Relaxed structures from a DFT study of interstitial As in Bi3SbTe6 (R-3m)

They can include metastable forms and reference structures, such as a clean host or a free molecule. Learned potentials proposed many of the starting structures, and made any amorphous part.

A periodic cell (AsBi18Sb6Te36, charge +1, atomic moments summing to 1.2 μB), relaxed in r2SCAN+rVV10 with forces of up to 0.19 eV/Å left:
61
Lattice="-4.3691 -2.5225 -10.4233 8.7383 5.045 -10.4233 0 -15.1351 0" pbc="T T T"
Bi 4.252 -0.072 -18.9
Sb 4.377 -7.538 -18.834
Te 2.07 -13.916 -17.144
Te 4.391 -9.954 -17.141
Te 2.282 -6.334 -17.075
Te 4.373 -2.499 -17.031
Te 5.922 1.637 -16.968
Te 0.012 -12.665 -14.188
Te 2.248 -8.813 -14.192
Te 6.534 -8.812 -14.242
Te 4.397 -5.1 -14.21
Te 0.015 -5.023 -14.248
Te 2.129 -1.218 -14.212
Te 4.277 -12.551 -14.111
Te 6.606 -1.209 -14.142
Sb 4.437 -7.58 -12.552
Sb 0.011 -15.107 -12.487
Bi -2.179 -11.308 -12.525
Bi 6.568 -11.329 -12.459
Bi 0.029 -7.535 -12.509
Bi 2.213 -3.779 -12.515
Bi 2.164 -11.317 -12.384
Bi 6.589 -3.816 -12.446
Bi -2.114 -3.729 -12.427
Bi 4.313 0.005 -12.445
Te -2.171 -13.817 -10.474
Te 4.43 -10.106 -10.458
Te 2.279 -6.339 -10.475
Te 6.611 -6.336 -10.489
Te -4.345 -17.64 -10.446
Te 2.155 -13.877 -10.43
Te -0.052 -10.055 -10.407
Te -2.141 -6.277 -10.411
Te 0.048 -2.526 -10.402
Te 4.393 -2.534 -10.426
Te 6.517 1.248 -10.449
Sb 0.22 -5.159 -8.572
Bi -2.164 -16.252 -8.495
Bi 0.002 -12.605 -8.379
Bi 2.257 -8.909 -8.418
Bi -2.212 -8.831 -8.403
Bi 6.561 -8.825 -8.392
Bi 4.505 -5.088 -8.41
Bi 6.565 -1.266 -8.364
Bi 2.207 -1.248 -8.392
Sb 4.331 2.5 -8.396
Te 0.112 -7.586 -6.787
Te 2.296 -3.844 -6.772
Te -2.237 -11.371 -6.679
Te 2.244 -11.39 -6.652
Te 4.387 0.076 -6.656
Te 4.387 -7.59 -6.624
Te 0.01 -0.002 -6.629
As -0.678 -4.619 -5.888
Te 0.009 -10.068 -3.852
Te 2.12 -6.238 -3.763
Te 2.277 1.289 -3.795
Te 0.052 -2.57 -3.719
Bi 0.044 -12.586 -2.109
Sb 0.031 -5.015 -1.956
Te 0 -7.542 -0.016

A periodic cell (AsBi18Sb6Te36, atomic moments summing to 0.6 μB), relaxed in r2SCAN+rVV10:
61
Lattice="-4.3691 -2.5225 -10.4233 8.7383 5.045 -10.4233 0 -15.1351 0" pbc="T T T"
Bi 4.483 0.079 -18.862
Sb 4.399 -7.462 -18.845
Te 4.455 -9.871 -17.153
Te 2.269 -6.318 -17.071
As 3.373 1.944 -17.057
Te 4.348 -2.422 -17.017
Te 1.214 -14.396 -16.566
Te 0.075 -5.046 -14.284
Te 2.315 -8.805 -14.183
Te 6.537 -8.788 -14.202
Te 4.409 -5.101 -14.194
Te 6.629 -1.176 -14.21
Te -0.024 -12.569 -14.05
Te 4.445 -12.546 -14.07
Te 2.167 -1.29 -14.097
Bi -2.123 -3.775 -12.558
Bi 0.049 -7.527 -12.496
Sb 4.437 -7.547 -12.475
Bi 6.605 -3.745 -12.498
Sb -0.006 -15.127 -12.444
Bi -2.198 -11.277 -12.401
Bi 2.249 -11.286 -12.37
Bi 2.236 -3.828 -12.426
Bi 4.444 0.035 -12.414
Bi 6.643 3.83 -12.402
Te -4.253 -17.589 -10.485
Te -2.205 -13.848 -10.453
Te -2.093 -6.288 -10.524
Te 6.621 -6.222 -10.482
Te -0.01 -2.551 -10.477
Te 2.089 1.206 -10.489
Te 4.441 -10.094 -10.361
Te -0.004 -10.048 -10.376
Te 2.261 -6.347 -10.433
Te 4.382 -2.539 -10.405
Te 8.727 -2.422 -10.419
Te 6.574 1.296 -10.396
Sb 4.188 2.384 -8.562
Bi -2.122 -16.345 -8.414
Bi -0.075 -12.607 -8.397
Bi 2.227 -8.822 -8.363
Bi -2.207 -8.738 -8.361
Bi 6.687 -8.725 -8.423
Sb 0.085 -5.066 -8.434
Bi 4.424 -5.091 -8.374
Bi 2.13 -1.324 -8.412
Bi 6.565 -1.234 -8.352
Te 2.154 -11.403 -6.731
Te -2.23 -11.303 -6.663
Te 0.035 -7.475 -6.654
Te -1.983 -3.816 -6.745
Te 2.174 -3.842 -6.678
Te 4.28 -0.029 -6.726
Te 0.015 -15.124 -6.598
Te 4.457 -7.611 -6.595
Te 0.052 -10.014 -3.852
Te 2.254 -13.823 -3.829
Te 2.165 -6.259 -3.781
Te 0.016 -2.556 -3.804
Bi 0.038 -12.551 -2.12
Sb 0.066 -4.988 -2.087

A periodic cell (AsBi18Sb6Te36, charge +4, net moment 1 μB), relaxed in HSE06:
61
Lattice="-4.3691 -2.5225 -10.4233 8.7383 5.045 -10.4233 0 -15.1351 0" pbc="T T T"
Bi 4.489 -0.107 -18.861
Sb 4.321 -7.556 -18.706
Te 2.044 1.18 -17.302
Te 4.327 -10.021 -17.078
Te 2.231 -6.315 -17.069
Te 4.391 -2.562 -17.073
As 0.007 -15.126 -15.64
Te 2.257 -8.795 -14.223
Te 6.517 -8.759 -14.195
Te 0.023 -5.082 -14.197
Te 4.356 -5.09 -14.206
Te 6.619 -1.215 -14.225
Te 4.406 2.543 -14.225
Te -0.079 -12.793 -13.998
Te 1.99 -1.238 -13.998
Sb 4.386 -7.519 -12.567
Bi 2.275 -11.315 -12.476
Bi 0.053 -7.613 -12.515
Bi 6.541 -3.714 -12.516
Bi 4.444 0.059 -12.476
Bi 6.6 3.809 -12.51
Bi -2.274 -11.314 -12.403
Bi -2.152 -3.934 -12.412
Bi 2.173 -3.877 -12.404
Sb -0.044 -0.025 -12.086
Te 4.38 -10.07 -10.508
Te 6.576 1.26 -10.507
Te 0.012 -10.11 -10.425
Te -2.173 -6.324 -10.423
Te 2.185 -6.306 -10.425
Te 6.543 -6.287 -10.424
Te 4.358 -2.501 -10.425
Te 2.185 1.262 -10.425
Te -2.205 -13.872 -10.34
Te -0.009 -2.542 -10.341
Sb 4.411 2.546 -8.767
Bi -0.075 -12.672 -8.374
Bi 2.197 -8.734 -8.445
Bi 6.522 -8.672 -8.438
Bi 2.097 -1.295 -8.373
Bi 6.64 -1.296 -8.444
Bi -2.17 -8.897 -8.335
Sb -0.014 -5.092 -8.282
Bi 4.318 -4.998 -8.335
Bi -2.229 -1.287 -8.338
Te 2.381 -11.373 -6.851
Te 4.45 0.182 -6.85
Te 4.346 -7.528 -6.652
Te -2.146 -3.854 -6.654
Te -2.249 -11.397 -6.625
Te 0.014 -7.522 -6.643
Te 2.114 -3.816 -6.625
Te -0.035 -0.02 -6.625
Te -0.02 -10.051 -3.776
Te 2.139 -6.295 -3.779
Te 0.044 -2.59 -3.771
Te 2.324 1.342 -3.547
Sb 0.048 -5.055 -2.143
Bi -0.114 -12.51 -1.991
Te 0 -7.567 -0.001
Te 0 0 0

A periodic cell (AsBi18Sb6Te36, charge +3), relaxed in HSE06:
61
Lattice="-4.3691 -2.5225 -10.4233 8.7383 5.045 -10.4233 0 -15.1351 0" pbc="T T T"
Bi 4.469 -0.097 -18.857
Sb 4.317 -7.567 -18.716
Te 2.077 1.199 -17.269
Te 4.331 -10.024 -17.071
Te 2.225 -6.314 -17.074
Te 4.387 -2.56 -17.082
As 0.007 -15.123 -15.641
Te 2.263 -8.801 -14.205
Te 6.516 -8.764 -14.203
Te 0.024 -5.079 -14.188
Te 4.357 -5.084 -14.201
Te 6.615 -1.206 -14.205
Te 4.408 2.544 -14.236
Te -0.078 -12.778 -14.002
Te 2.003 -1.245 -14.002
Sb 4.397 -7.521 -12.555
Bi 2.28 -11.328 -12.463
Bi 0.052 -7.611 -12.508
Bi 6.542 -3.718 -12.508
Bi 4.434 0.069 -12.464
Bi 6.594 3.806 -12.515
Bi -2.266 -11.316 -12.399
Bi -2.152 -3.912 -12.416
Bi 2.175 -3.869 -12.4
Sb -0.05 -0.029 -12.104
Te 4.378 -10.052 -10.516
Te 6.591 1.249 -10.515
Te 0.017 -10.118 -10.425
Te -2.17 -6.329 -10.423
Te 2.185 -6.306 -10.425
Te 6.54 -6.282 -10.423
Te 4.354 -2.493 -10.424
Te 2.186 1.262 -10.425
Te -2.22 -13.861 -10.332
Te -0.007 -2.559 -10.333
Sb 4.417 2.548 -8.749
Bi -0.066 -12.683 -8.387
Bi 2.196 -8.742 -8.45
Bi 6.521 -8.695 -8.433
Bi 2.093 -1.282 -8.386
Bi 6.633 -1.294 -8.447
Bi -2.171 -8.894 -8.342
Sb -0.026 -5.091 -8.293
Bi 4.319 -5 -8.342
Bi -2.224 -1.284 -8.333
Te 2.369 -11.366 -6.846
Te 4.449 0.169 -6.846
Te 4.345 -7.532 -6.66
Te -2.244 -11.406 -6.645
Te 0.013 -7.529 -6.649
Te -2.146 -3.848 -6.646
Te 2.108 -3.809 -6.644
Te -0.036 -0.021 -6.614
Te -0.017 -10.054 -3.767
Te 2.145 -6.297 -3.774
Te 0.039 -2.587 -3.777
Te 2.292 1.325 -3.578
Sb 0.053 -5.045 -2.133
Bi -0.095 -12.521 -1.995
Te 0 -7.567 -0.001
Te 0 0 0

A periodic cell (AsBi18Sb6Te36, charge +2, net moment 1 μB), relaxed in HSE06:
61
Lattice="-4.3691 -2.5225 -10.4233 8.7383 5.045 -10.4233 0 -15.1351 0" pbc="T T T"
Bi 4.471 -0.033 -18.834
Sb 4.316 -7.545 -18.726
Te 2.137 1.232 -17.276
Te 4.34 -10.013 -17.061
Te 2.227 -6.302 -17.076
Te 4.386 -2.537 -17.086
Te 2.26 -8.787 -14.188
Te 6.504 -8.765 -14.212
Te 0.006 -5.068 -14.185
Te 4.345 -5.078 -14.197
Te 6.626 -1.218 -14.189
Te 4.407 2.543 -14.248
Te -0.075 -12.775 -14.011
Te 2.006 -1.243 -14.011
Bi 2.287 -11.319 -12.46
Bi 0.011 -7.588 -12.479
Sb 4.379 -7.509 -12.546
Bi 6.542 -3.764 -12.479
Bi 4.447 0.07 -12.461
Bi 6.596 3.806 -12.528
Bi -2.263 -11.337 -12.402
Bi -2.206 -3.887 -12.44
Bi 2.158 -3.856 -12.404
Sb -0.06 -0.035 -12.125
Te 4.389 -10.057 -10.517
Te 6.593 1.261 -10.516
Te 0.019 -10.122 -10.425
Te -2.154 -6.358 -10.425
Te 2.186 -6.306 -10.424
Te 6.525 -6.254 -10.424
Te 4.351 -2.49 -10.424
Te 2.185 1.261 -10.425
Te -2.222 -13.873 -10.332
Te -0.018 -2.555 -10.333
Sb 4.432 2.557 -8.724
Bi -0.078 -12.684 -8.39
Bi -2.172 -8.847 -8.369
Bi 2.214 -8.752 -8.447
Bi 6.578 -8.725 -8.409
Bi 4.361 -5.023 -8.37
Bi 2.086 -1.292 -8.388
Bi 6.632 -1.273 -8.445
Sb -0.008 -5.102 -8.302
Bi -2.224 -1.284 -8.321
Te 2.364 -11.368 -6.839
Te 4.445 0.164 -6.838
Te -2.257 -11.395 -6.66
Te 0.026 -7.533 -6.653
Te 4.366 -7.544 -6.664
Te 2.112 -3.825 -6.661
Te -2.134 -3.847 -6.637
Te -0.037 -0.021 -6.602
As 4.364 -12.606 -5.214
Te -0.015 -10.075 -3.763
Te 2.143 -6.309 -3.772
Te 0.031 -2.599 -3.787
Te 2.234 1.291 -3.574
Sb 0.055 -5.066 -2.123
Bi -0.1 -12.579 -2.017
Te 0 -7.567 -0.001
Te 0.001 0 -0.001

A periodic cell (AsBi18Sb6Te36, charge +1), relaxed in HSE06:
61
Lattice="-4.3691 -2.5225 -10.4233 8.7383 5.045 -10.4233 0 -15.1351 0" pbc="T T T"
Te 4.367 -5.04 -20.831
Bi 4.23 -0.057 -18.896
Sb 4.405 -7.565 -18.826
Te 2.071 -13.907 -17.139
Te 4.388 -10.002 -17.123
Te 2.288 -6.35 -17.137
Te 4.311 -2.497 -17.058
Te 5.942 1.465 -16.851
Te 6.606 -8.832 -14.279
Te -0.004 -12.65 -14.161
Te 2.219 -8.78 -14.164
Te 4.407 -5.109 -14.216
Te 0.028 -5.042 -14.23
Te 2.14 -1.209 -14.194
Te 4.272 -12.532 -14.09
Te 6.581 -1.19 -14.05
Sb 4.437 -7.554 -12.551
Sb 0.019 -15.08 -12.508
Bi -2.195 -11.341 -12.463
Bi 6.565 -11.297 -12.475
Bi 0.019 -7.526 -12.475
Bi -2.124 -3.766 -12.468
Bi 2.222 -3.781 -12.511
Bi 6.594 -3.82 -12.478
Bi 2.157 -11.287 -12.403
Bi 4.296 0.042 -12.431
Te 2.392 -6.378 -10.594
Te 6.66 -6.368 -10.504
Te 4.388 -2.519 -10.45
Te -2.165 -13.898 -10.437
Te 2.133 -13.845 -10.416
Te -0.065 -10.056 -10.38
Te 4.36 -10.07 -10.397
Te -2.143 -6.245 -10.364
Te -4.346 -2.527 -10.448
Te 0.024 -2.516 -10.43
Te 6.497 1.273 -10.415
Sb 0.322 -4.978 -8.637
Bi 2.262 -8.852 -8.454
Bi 4.556 -5.088 -8.506
Bi -2.204 -16.348 -8.387
Bi -0.035 -12.62 -8.372
Sb 4.318 -12.606 -8.37
Bi -2.26 -8.798 -8.393
Bi 6.56 -8.83 -8.392
Bi 6.554 -1.255 -8.389
Bi 2.219 -1.189 -8.411
Te 2.407 -3.819 -6.848
Te -2.254 -11.369 -6.676
Te 2.216 -11.351 -6.684
Te 4.401 -7.555 -6.693
Te -0.015 -7.502 -6.692
Te 4.38 0.085 -6.679
Te 0.002 -0.011 -6.633
As -0.522 -4.811 -6.09
Te 0.035 -10.078 -3.833
Te 2.31 1.274 -3.779
Te 2.086 -6.256 -3.683
Te -0.04 -2.601 -3.7
Bi 0.053 -12.607 -2.136
Sb 0.01 -5.021 -1.938

A periodic cell (AsBi18Sb6Te36, net moment 1 μB), relaxed in HSE06:
61
Lattice="-4.3691 -2.5225 -10.4233 8.7383 5.045 -10.4233 0 -15.1351 0" pbc="T T T"
Te 4.351 2.424 -20.824
Sb 4.282 -7.675 -18.821
Bi 4.383 -0.085 -18.822
Te 4.315 -10.109 -17.095
Te 2.231 -6.394 -17.097
Te 2.132 1.144 -17.114
Te 4.407 -2.601 -17.048
Te 4.395 2.457 -14.256
Te -0.009 -12.669 -14.244
Te 6.5 -8.851 -14.17
Te 2.246 -8.815 -14.206
Te 4.357 -5.161 -14.166
Te 0.017 -5.075 -14.214
Te 2.131 -1.243 -14.179
Te 6.538 -1.299 -13.988
Sb 0.003 -15.119 -12.535
Bi -2.168 -11.408 -12.464
Bi 2.225 -11.381 -12.548
Sb 4.387 -7.632 -12.482
Bi -2.16 -3.838 -12.479
Bi 2.18 -3.815 -12.482
Bi 6.55 3.73 -12.493
Bi 0.067 -7.59 -12.438
Bi 6.507 -3.877 -12.362
Bi 4.332 -0.008 -12.412
Te 0.001 -10.15 -10.499
Te 4.422 -10.181 -10.527
Te 0.001 -2.409 -10.53
Te -2.2 -13.874 -10.442
Te 2.141 -13.83 -10.448
Te -2.119 -6.357 -10.384
Te 6.492 -6.422 -10.421
Te 2.2 -6.326 -10.427
Te 8.698 -2.624 -10.43
Te 4.344 -2.54 -10.384
Te 6.596 1.194 -10.423
Sb 0.055 -4.843 -8.61
Bi -2.238 -16.374 -8.414
Bi -0.032 -12.695 -8.415
Bi -2.241 -9.009 -8.405
Bi 2.179 -8.98 -8.447
Bi 6.479 -8.92 -8.37
Bi 4.344 -5.104 -8.359
Bi 6.58 -1.311 -8.373
Bi 2.176 -1.199 -8.41
Sb 4.397 2.442 -8.429
Te 2.313 -11.489 -6.762
Te -2.103 -3.756 -6.807
Te 2.154 -3.703 -6.762
Te -2.347 -11.539 -6.741
As 0.021 -8.914 -6.67
Te 4.381 0.05 -6.692
Te -0.036 -15.153 -6.641
Te 4.304 -7.638 -6.63
Te -0.057 -6.449 -6.194
Te -0.057 -10.187 -3.672
Te 2.181 -6.294 -3.656
Te 0.03 -2.687 -3.725
Te 2.219 1.245 -3.73
Bi -0.004 -12.668 -1.986
Sb 0.027 -5.083 -1.972

A periodic cell (AsBi18Sb6Te36, charge -1), relaxed in HSE06:
61
Lattice="-4.3691 -2.5225 -10.4233 8.7383 5.045 -10.4233 0 -15.1351 0" pbc="T T T"
Sb 4.385 -7.458 -18.881
Bi 4.514 0.101 -18.865
Te 4.457 -9.858 -17.219
Te 2.259 -6.324 -17.106
Te 4.344 -2.399 -17.061
As 3.431 1.968 -17.136
Te 1.251 -14.35 -16.614
Te 0.092 -5.06 -14.275
Te 2.321 -8.827 -14.181
Te 6.532 -8.801 -14.206
Te 4.394 -5.108 -14.181
Te 6.623 -1.148 -14.184
Te 2.158 -1.29 -14.058
Te -0.051 -12.608 -14.025
Te 4.416 2.551 -14.029
Bi -2.1 -3.774 -12.561
Sb 4.445 -7.558 -12.516
Bi 0.046 -7.532 -12.503
Bi 6.606 -3.764 -12.5
Sb 0.004 -15.13 -12.443
Bi -2.192 -11.286 -12.403
Bi 2.244 -11.297 -12.368
Bi 2.238 -3.806 -12.42
Bi 4.438 0.021 -12.381
Bi 6.625 3.823 -12.402
Te -2.069 -6.302 -10.556
Te -2.235 -13.855 -10.47
Te 6.614 -6.211 -10.55
Te -0.006 -2.576 -10.472
Te -4.244 -2.455 -10.531
Te 2.081 1.2 -10.482
Te -0.023 -10.059 -10.386
Te 4.43 -10.102 -10.382
Te 2.276 -6.384 -10.447
Te 4.382 -2.557 -10.389
Te 8.708 -2.4 -10.44
Te 6.57 1.314 -10.385
Sb 0.102 -5.082 -8.463
Sb 4.213 2.43 -8.489
Bi -0.077 -12.608 -8.406
Bi 2.226 -8.838 -8.372
Bi 6.729 -8.76 -8.437
Bi -2.224 -8.739 -8.38
Bi 4.429 -5.126 -8.38
Bi 2.149 -1.334 -8.402
Bi -2.106 -1.222 -8.44
Bi 6.561 -1.224 -8.366
Te 2.114 -11.429 -6.753
Te -1.945 -3.834 -6.796
Te -2.267 -11.316 -6.715
Te 0.023 -7.491 -6.689
Te 2.175 -3.878 -6.714
Te 4.269 -0.022 -6.749
Te 0.005 -15.129 -6.636
Te 4.47 -7.648 -6.645
Te 2.249 -13.831 -3.828
Te 0.036 -10.006 -3.847
Te 2.143 -6.253 -3.759
Te 0.015 -2.557 -3.782
Bi 0.045 -12.546 -2.136
Sb 0.047 -4.988 -2.095

A periodic cell (AsBi18Sb6Te36, charge -3), relaxed in HSE06:
61
Lattice="-4.3691 -2.5225 -10.4233 8.7383 5.045 -10.4233 0 -15.1351 0" pbc="T T T"
Sb 4.278 -7.572 -18.886
Bi 4.425 0.026 -18.88
Te 4.37 -10.037 -17.246
Te 2.247 -6.34 -17.239
Te 2.428 -13.718 -17.097
Te 4.312 -2.451 -17.118
Te 2.298 -8.773 -14.255
Te 6.465 -8.749 -14.259
Te 4.442 2.555 -14.298
Te -0.046 -12.697 -14.235
Te 4.356 -5.11 -14.179
Te 2.149 -1.317 -14.169
Te 6.618 -1.224 -14.236
Te 0.024 -5.335 -13.951
Bi 2.227 -11.352 -12.614
Bi 4.395 0.021 -12.57
Bi 6.633 3.79 -12.575
Sb -0.028 -15.093 -12.515
Bi -2.262 -11.298 -12.494
Sb 4.389 -7.678 -12.456
Bi 6.534 -3.75 -12.498
Bi 0.017 -7.794 -12.383
Bi 2.24 -3.85 -12.409
Bi -2.119 -3.792 -12.42
Te 1.937 -13.901 -10.824
Te 6.835 1.247 -10.79
Te 4.391 -10.142 -10.57
Te -2.187 -13.916 -10.515
Te -2.172 -6.412 -10.489
Te 6.548 -6.293 -10.504
Te 0.041 -2.529 -10.456
Te 8.705 -2.495 -10.497
Te -0.031 -10.263 -10.352
Te 2.212 -6.383 -10.44
Te 4.364 -2.469 -10.446
As 4.369 1.346 -8.816
Bi -2.283 -8.843 -8.465
Bi 6.527 -8.812 -8.506
Bi -2.112 -1.25 -8.505
Bi 2.165 -8.876 -8.425
Bi 4.368 -5.054 -8.393
Sb 0.071 -5.044 -8.442
Bi 2.485 -0.805 -8.356
Bi -0.103 -12.648 -8.345
Bi 6.229 -0.832 -8.335
Te -0.008 -7.547 -6.785
Te 2.115 -3.861 -6.788
Te -2.071 -3.828 -6.78
Te -2.323 -11.416 -6.721
Te 4.388 -7.619 -6.707
Te -0.004 -0.043 -6.649
Te 1.934 -11.283 -6.544
Sb 4.375 2.133 -6.358
Te 4.334 -0.842 -5.993
Te 2.319 -6.403 -3.889
Te 2.031 1.12 -3.863
Te -0.069 -10.031 -3.825
Te 0.096 -2.616 -3.849
Bi -0.017 -12.583 -2.151
Sb 0.069 -5.001 -2.127
Te 0.021 -15.117 -0.074

A periodic cell (AsBi18Sb6Te36, charge +5), relaxed in HSE06:
61
Lattice="-4.3691 -2.5225 -10.4233 8.7383 5.045 -10.4233 0 -15.1351 0" pbc="T T T"
Bi 4.504 -0.109 -18.864
Sb 4.329 -7.546 -18.694
Te 2.019 1.165 -17.325
Te 4.323 -10.015 -17.081
Te 2.242 -6.319 -17.061
Te 4.395 -2.562 -17.065
As 0.003 -15.127 -15.637
Te 2.249 -8.787 -14.245
Te 6.513 -8.752 -14.191
Te 0.022 -5.088 -14.204
Te 4.354 -5.102 -14.213
Te 6.621 -1.225 -14.246
Te 4.403 2.541 -14.218
Te -0.085 -12.802 -13.998
Te 1.98 -1.239 -13.998
Sb 4.371 -7.524 -12.577
Bi 2.266 -11.305 -12.49
Bi 0.051 -7.617 -12.522
Bi 6.537 -3.714 -12.524
Bi 4.448 0.046 -12.49
Bi 6.601 3.81 -12.507
Bi -2.28 -11.311 -12.408
Bi -2.157 -3.954 -12.407
Bi 2.173 -3.884 -12.41
Sb -0.038 -0.023 -12.067
Te 4.382 -10.088 -10.5
Te 6.561 1.271 -10.498
Te -2.188 -13.884 -10.351
Te 0.01 -10.107 -10.425
Te -2.178 -6.319 -10.425
Te 2.184 -6.306 -10.425
Te 6.546 -6.293 -10.426
Te -0.011 -2.521 -10.351
Te 4.361 -2.505 -10.425
Te 2.188 1.264 -10.424
Sb 4.411 2.546 -8.783
Bi -0.08 -12.66 -8.361
Bi 2.2 -8.727 -8.44
Bi 6.528 -8.657 -8.442
Bi 2.106 -1.306 -8.361
Bi 6.648 -1.298 -8.439
Bi -2.168 -8.898 -8.327
Sb -0.002 -5.09 -8.269
Bi 4.318 -4.994 -8.328
Bi -2.231 -1.288 -8.343
Te 2.394 -11.374 -6.853
Te 4.456 0.195 -6.853
Te -2.143 -3.859 -6.657
Te -2.252 -11.387 -6.605
Te 0.018 -7.512 -6.636
Te 4.348 -7.522 -6.644
Te 2.121 -3.824 -6.605
Te -0.032 -0.019 -6.633
Te -0.024 -10.05 -3.783
Te 2.126 -6.292 -3.787
Te 0.046 -2.597 -3.766
Te 2.356 1.36 -3.52
Sb 0.038 -5.065 -2.153
Bi -0.133 -12.505 -1.986
Te 0 -7.568 -0.001
Te 0 0 0

A periodic cell (AsBi18Sb6Te36, charge -2, net moment 1 μB), relaxed in HSE06:
61
Lattice="-4.3691 -2.5225 -10.4233 8.7383 5.045 -10.4233 0 -15.1351 0" pbc="T T T"
Sb 4.314 -7.582 -18.899
Bi 4.413 0.012 -18.896
Te 4.368 -10.027 -17.237
Te 2.265 -6.393 -17.23
Te 2.446 -13.684 -17.09
Te 4.343 -2.465 -17.108
Te 6.466 -8.751 -14.252
Te 4.446 2.556 -14.274
Te -0.049 -12.68 -14.215
Te 2.288 -8.798 -14.225
Te 4.363 -5.11 -14.193
Te 2.148 -1.289 -14.173
Te 6.618 -1.211 -14.233
Te 0.021 -5.241 -14.056
Bi 2.226 -11.369 -12.574
Bi 4.397 0.023 -12.562
Sb 0.011 -15.068 -12.474
Bi -2.252 -11.297 -12.514
Sb 4.387 -7.667 -12.454
Bi -2.144 -3.775 -12.465
Bi 6.536 -3.754 -12.514
Bi 6.625 3.794 -12.548
Bi 0.004 -7.751 -12.441
Bi 2.248 -3.831 -12.444
Te 1.996 -13.922 -10.736
Te 6.763 1.264 -10.725
Te 4.388 -10.126 -10.551
Te -2.18 -13.905 -10.512
Te -2.184 -6.375 -10.502
Te 2.197 -6.354 -10.469
Te 6.552 -6.286 -10.506
Te 8.691 -2.484 -10.479
Te -0.025 -10.212 -10.407
Te 0.051 -2.513 -10.44
Te 4.36 -2.48 -10.442
As 4.384 1.077 -8.619
Bi -2.261 -8.836 -8.463
Bi 2.176 -8.841 -8.46
Bi 6.524 -8.79 -8.512
Sb 0.027 -5.057 -8.462
Bi -2.138 -1.255 -8.494
Bi -0.079 -12.65 -8.4
Bi 4.374 -5.076 -8.437
Bi 2.312 -1.08 -8.339
Bi 6.389 -1.046 -8.345
Te -0.005 -7.527 -6.787
Te 2.099 -3.891 -6.788
Te -2.086 -3.83 -6.781
Te -2.292 -11.408 -6.745
Te 4.375 -7.604 -6.71
Te -0.023 -0.021 -6.651
Te 1.947 -11.244 -6.593
Sb 4.398 2.27 -6.327
Te 4.34 -0.785 -6.055
Te 2.267 -6.368 -3.882
Te 2.061 1.164 -3.864
Te -0.064 -10.028 -3.836
Te 0.079 -2.597 -3.829
Bi -0.009 -12.586 -2.168
Sb 0.025 -4.979 -2.097
Te 0.024 -15.111 -0.071

A periodic cell (AsBi18Sb6Te36, charge +4, net moment 1 μB), relaxed in DD-RSH-CAM:
61
Lattice="-4.3691 -2.5225 -10.4233 8.7383 5.045 -10.4233 0 -15.1351 0" pbc="T T T"
Bi 4.485 -0.106 -18.853
Sb 4.323 -7.554 -18.701
Te 2.059 1.188 -17.284
Te 4.328 -10.025 -17.053
Te 2.229 -6.315 -17.038
Te 4.389 -2.56 -17.038
As 0.007 -15.126 -15.64
Te 2.253 -8.799 -14.251
Te 6.613 -1.215 -14.253
Te 4.403 2.541 -14.259
Te 6.52 -8.761 -14.22
Te 0.023 -5.081 -14.232
Te 4.357 -5.088 -14.237
Te -0.078 -12.782 -14.009
Te 2 -1.242 -14.01
Sb 4.383 -7.52 -12.572
Bi 2.278 -11.319 -12.48
Bi 0.052 -7.612 -12.525
Bi 6.542 -3.716 -12.526
Bi 4.443 0.063 -12.48
Bi 6.594 3.806 -12.519
Bi -2.275 -11.316 -12.411
Bi -2.151 -3.931 -12.419
Bi 2.171 -3.878 -12.412
Sb -0.046 -0.027 -12.087
Te 4.382 -10.061 -10.51
Te 6.585 1.258 -10.509
Te 0.012 -10.11 -10.425
Te -2.17 -6.329 -10.423
Te 2.185 -6.306 -10.425
Te 6.541 -6.282 -10.424
Te 4.358 -2.501 -10.425
Te 2.185 1.262 -10.425
Te -2.214 -13.87 -10.338
Te -0.012 -2.551 -10.339
Sb 4.414 2.547 -8.765
Bi -0.074 -12.676 -8.37
Bi 2.199 -8.734 -8.437
Bi 6.521 -8.675 -8.43
Bi 2.094 -1.292 -8.369
Bi 6.642 -1.294 -8.436
Bi -2.171 -8.896 -8.324
Sb -0.011 -5.092 -8.277
Bi 4.319 -4.999 -8.325
Bi -2.223 -1.284 -8.33
Te 2.371 -11.37 -6.839
Te 4.448 0.171 -6.839
Te -2.242 -11.397 -6.596
Te 0.013 -7.524 -6.612
Te 4.347 -7.529 -6.617
Te -2.149 -3.852 -6.629
Te 2.118 -3.811 -6.597
Te -0.032 -0.018 -6.591
Te -0.018 -10.053 -3.811
Te 2.141 -6.295 -3.81
Te 0.043 -2.587 -3.796
Te 2.31 1.334 -3.565
Sb 0.047 -5.057 -2.148
Bi -0.111 -12.51 -1.998
Te 0 -7.567 -0.001
Te 0 0 0
